Calculated properties

- Ir3Ge7-type Mo3Sb7, uniaxial ε_[001] = +2%, ε_⊥ = 0: r2SCAN meta-GGA D(E) averaged from about 0.4 eV below to about 0.4 eV above E_F 0.805 states/eV per atom, strain energy 4.434 meV per atom, tension-positive uniaxial stress 3.202 GPa
- Sc6Ru4FeCo (P4/mmm), +2% strain applied along the [100] axis: PBEsol+SOC D(E) averaged from about 0.4 eV below to about 0.4 eV above E_F 0.900 states/eV per atom, maximum local spin moment 1.784 Bohr magnetons, largest single-atom μ_orb (magnitude) 0.082 Bohr magnetons
- BaTa3O8 (C2/m): BEEF-vdW D(E) averaged from about 0.4 eV below to about 0.4 eV above E_F 0.412 states/eV per atom
- CuIn4MnSe8 (R3m): DFT (PBEsol) D(E) averaged from about 0.4 eV below to about 0.4 eV above E_F 0.220 states/eV per atom, spin polarisation of the electronic states near the Fermi level 36.68 %, maximum local spin moment 3.725 Bohr magnetons
- CrN (I4/mmm): WC D(E) averaged from about 0.4 eV below to about 0.4 eV above E_F 0.781 states/eV per atom, maximum local spin moment 2.033 Bohr magnetons [lab value: CrN (orthorhombic, Pnma): ordered moment = 2.4 μB (for Cr)]
- HfMoZr4N6 (Pm), +2.4% strain applied along the [001] axis: rVV10 D(E) averaged from about 0.4 eV below to about 0.4 eV above E_F 0.336 states/eV per atom
- Ta2VSnSe8 (P3m1): r²SCAN+rVV10 D(E) averaged from about 0.4 eV below to about 0.4 eV above E_F 0.443 states/eV per atom, spin polarisation of the electronic states near the Fermi level 34.61 %, maximum local spin moment 1.467 Bohr magnetons
- Ba3NbFe2S9 (P-3m1): AM05 D(E) averaged from about 0.4 eV below to about 0.4 eV above E_F 0.622 states/eV per atom, spin polarisation of the electronic states near the Fermi level -34.60 %, maximum local spin moment 2.928 Bohr magnetons
- Pd3NiAu2 (P4/mmm), spins alternating (001) planes: DFT (PBEsol) D(E) averaged from about 0.4 eV below to about 0.4 eV above E_F 1.007 states/eV per atom, maximum local spin moment 0.825 Bohr magnetons, energy with respect to the ferromagnetically initialized state 2.75 meV per Ni atom
- ScCu7O12 (Im-3), +3% equibiaxial strain in (110): r2SCAN meta-GGA D(E) averaged from about 0.4 eV below to about 0.4 eV above E_F 0.394 states/eV per atom, direction-averaged in-plane stress σ_ip (positive for tension) 8.521 GPa
- FeWP2 (P-6m2): r2SCAN meta-GGA (remark: doubtful: the average over energy may be far from the value at the Fermi level itself, and can even change the other way) D(E) averaged from about 0.4 eV below to about 0.4 eV above E_F 0.577 states/eV per atom
- ordered Hf0.5Zr0.5Pd3 (P4/mmm): HSE06 hybrid DFT (remark: doubtful: the average over energy may be far from the value at the Fermi level itself, and can even change the other way) D(E) averaged from about 0.4 eV below to about 0.4 eV above E_F 0.413 states/eV per atom
- Ta3FePt (Cmme), lattice fixed to that of Ta3FeNi: r2SCAN meta-GGA D(E) averaged from about 0.4 eV below to about 0.4 eV above E_F 0.731 states/eV per atom, spin polarisation of the electronic states near the Fermi level -14.41 %, maximum local spin moment 2.436 Bohr magnetons
- ordered Hf0.5Zr0.5Nb2MoC3 (Pm): r2SCAN meta-GGA D(E) averaged from about 0.4 eV below to about 0.4 eV above E_F 0.375 states/eV per atom
- Y3P2Bi (P-3m1): DFT-LDA D(E) averaged from about 0.4 eV below to about 0.4 eV above E_F 0.253 states/eV per atom
- PdCuIn (P-6m2): LDA (VWN) D(E) averaged from about 0.4 eV below to about 0.4 eV above E_F 0.342 states/eV per atom
- Mo5Ge3 (I4/mcm), +2.25% shear, axes [100] and [001]: r2SCAN meta-GGA D(E) averaged from about 0.4 eV below to about 0.4 eV above E_F 0.633 states/eV per atom, strain energy 2.189 meV per atom, shearing stress 2.092 GPa
- Mn3Pt5 (P2/m): DFT (PBEsol) D(E) averaged from about 0.4 eV below to about 0.4 eV above E_F 0.683 states/eV per atom, G_VRH 102.8 GPa, E_VRH 266.1 GPa, maximum local spin moment 3.611 Bohr magnetons, VRH Poisson's ratio 0.294, longitudinal wave speed c_L in a polycrystal 4.602 km s⁻¹
- CaMnRuSi2 (I-4m2), spins up-up-down: DFT (PBEsol) D(E) averaged from about 0.4 eV below to about 0.4 eV above E_F 0.655 states/eV per atom, spin polarisation of the electronic states near the Fermi level -3.90 %, maximum local spin moment 2.203 Bohr magnetons, energy relative to the ferromagnetically initialized state 128.8 meV per Mn atom
- Sr2ZrPdO6 (P4/mmm), P4/mmm order with 33% unlike pairs: r2SCAN meta-GGA D(E) averaged from about 0.4 eV below to about 0.4 eV above E_F 0.591 states/eV per atom, E − E(Fm-3m ordering) 80.69 meV per atom
- RuNi12Ga3 (P4/mmm): DFT (PBEsol) D(E) averaged from about 0.4 eV below to about 0.4 eV above E_F 1.149 states/eV per atom, spin polarisation of the electronic states near the Fermi level -5.36 %, maximum local spin moment 0.165 Bohr magnetons
- La2CoO4 (Cmce): DFT-LDA D(E) averaged from about 0.4 eV below to about 0.4 eV above E_F 0.361 states/eV per atom, spin polarisation of the electronic states near the Fermi level -58.68 %, maximum local spin moment 1.602 Bohr magnetons [lab value: ordered moment = 2.9 μB (for Co)]
- FeB-type HfSi (Pnma): DFT-LDA D(E) averaged from about 0.4 eV below to about 0.4 eV above E_F 0.267 states/eV per atom
- Mn7Pd9 (I4/mmm), at p = 9 GPa: r2SCAN meta-GGA (remark: not the ground state) D(E) averaged from about 0.4 eV below to about 0.4 eV above E_F 0.308 states/eV per atom, spin polarisation of the electronic states near the Fermi level -19.88 %, maximum local spin moment 4.135 Bohr magnetons
- Ga3B5N6Sb2 (Pm), at p = 2.5 GPa: DFT-LDA D(E) averaged from about 0.4 eV below to about 0.4 eV above E_F 0.147 states/eV per atom
- W2VSnSe8 (P3m1): rev-vdW-DF2 D(E) averaged from about 0.4 eV below to about 0.4 eV above E_F 0.543 states/eV per atom, spin polarisation of the electronic states near the Fermi level 17.97 %, maximum local spin moment 1.028 Bohr magnetons
- ThMn2Si2 (I4/mmm), parallel spins: DFT-LDA D(E) averaged from about 0.4 eV below to about 0.4 eV above E_F 0.851 states/eV per atom, spin polarisation of the electronic states near the Fermi level -22.99 %, maximum local spin moment 1.544 Bohr magnetons [lab value: ThMn2Si2 (tetragonal, I4/mmm): ordered moment = 1.75 μB (for Mn)]
- Pu3Sn (P4mm): rMS-RPBEl D(E) averaged from about 0.4 eV below to about 0.4 eV above E_F 3.143 states/eV per atom, maximum local spin moment 5.278 Bohr magnetons
- Zr4Ni4LiAg (P4/mnc): SOGGA D(E) averaged from about 0.4 eV below to about 0.4 eV above E_F 0.808 states/eV per atom, E − E(P4/m ordering) 1.579 meV per atom
- RuGaC (P21/m): optB86b-vdW D(E) averaged from about 0.4 eV below to about 0.4 eV above E_F 0.452 states/eV per atom
- Y4BSeS2 (Imma), Imma order with 62% unlike pairs: HSE06 hybrid DFT D(E) averaged from about 0.4 eV below to about 0.4 eV above E_F 0.271 states/eV per atom
- Ti6Al3C2N (P6322), -0.75% biaxial strain in the (0001) plane: r2SCAN meta-GGA D(E) averaged from about 0.4 eV below to about 0.4 eV above E_F 0.400 states/eV per atom, strain energy 1.946 meV per atom, direction-averaged in-plane stress σ_ip (positive for tension) -2.529 GPa